We ran rVV10 on a sheet of TiMnS4 in P2/m, monoclinic (layer number N = 1) and found that its E_f is -0.96 eV atom⁻¹. We ran PBEsol on CaMg3Mo4O16 in C2, monoclinic and found that its E_f is -2.42 eV atom⁻¹.